Calculated properties

Zn28PdO30 (space group P3, No. 143) was studied in r2SCAN, where its magnetic moment equals 0.00 μB/atom.
lithium hafnium chloride (10-10) (space group P-31m, No. 162) was studied in r2SCAN+rVV10, where its semilocal ionisation energy equals 7.31 eV and its semilocal electron affinity equals 3.15 eV.
CsRbWMo2Tc3Sb3Se3 (space group P2_1/m, No. 11) was studied in r2SCAN+rVV10, where its calculated band gap equals 0.16 eV.
Within r2SCAN, SrLaScSiO6 (space group R3, No. 146) is found to have a calculated band gap of 4.52 eV.
Within r2SCAN with independent particles and HSE06's gap, where absorption reaches 1 per μm, Y4HfNb2O12 (space group C2/m, No. 12) (gap: HSE06, wavelength: 589, thickness: 500) (remark: 1.37 eV above the gap) is found to have a photon energy at which absorption reaches 1 per μm of 3.56 eV.
Within r2SCAN+rVV10, KNaIn2Te4 (space group P4/mcc, No. 124) is found to have a calculated least direct gap of 1.28 eV.
Within r2SCAN+rVV10, BiInTe2 (space group R-3m) is found to have a volume of 32.9 Å³/atom.
GdTi4C2O4 (space group P2/m, No. 10) was studied in r2SCAN, where its formation energy equals -2.43 eV/atom.
U2SbN2 (space group I4/mmm, No. 139) was studied in r2SCAN, where its formation energy equals -1.49 eV/atom.
LiFeAsO3 (space group P1, No. 1) was studied in r2SCAN+U, where its density equals 3.97 g/cm³.
ScAl(BO3)2 (space group R-3, No. 148) was studied in r2SCAN, where its volume equals 8.9 Å³/atom.
HgAlPSe (space group Pca2_1, No. 29) was studied in the study of doping limits (r2SCAN+rVV10, against HSE06's band edges), where its p-type doping limit above the valence-band top equals 0.91 eV, its n-type doping limit below the conduction-band bottom equals 0.63 eV and its lower doping limit equals 0.63 eV.
Within r2SCAN, ScZrNiSi4Te2 (space group Cmmm, No. 65) is found to have a formation energy of -0.70 eV/atom.
Within r2SCAN, Ti4Ge2C3 (space group P-3m1, No. 164) is found to have a shear modulus of 122 GPa and a Young's modulus of 297 GPa.
LuScAs2 (space group P6_3mc, No. 186) was studied in r2SCAN, where its bulk modulus equals 88 GPa.
The (01-12) surface of RhF3 (space group R-3c) (another cut) was studied in r2SCAN (remark: may be polar), where its surface energy equals 1.34 J/m2.
TaGaSi (space group Cmcm, No. 63) was studied in HSE06, where its magnetic moment equals 0.00 μB/atom.
Within r2SCAN, NbMoO4 (111) (space group Pbcn, No. 60) is found to have an ionization potential of 4.57 eV.
Within r2SCAN, Au8Al16H (space group Imm2, No. 44) (nonmagnetic calculation) is found to have a density of 7.59 g/cm³, a cohesive energy of 3.91 eV/atom and a states at Fermi level of 0.27 per eV per atom.
K4Ti3Cl10 (space group P2_1/c, No. 14) was studied in r2SCAN+U, where its volume equals 27.4 Å³/atom.
CaHg2Cl6 (space group P4_2/mnm, No. 136) was studied in r2SCAN+rVV10, where its volume equals 26.8 Å³/atom.
Within HSE06, GdIn17As6TeSe35 (space group P1, No. 1) is found to have a calculated band gap of 1.45 eV.
Within r2SCAN+U, Y2Ni2O7 (331) (space group Fd-3m, No. 227) (nonmagnetic calculation) (remark: may be polar) is found to have a surface energy of 1.54 J/m2.
Nb4Ni3Ge7 (100) (space group F222, No. 22) (slab: large) was studied in r2SCAN, where its adsorption energy of H by r2SCAN equals -0.58 eV, its adsorption energy of N by r2SCAN equals 0.02 eV and its adsorption energy of H less that of N by r2SCAN equals -0.60 eV.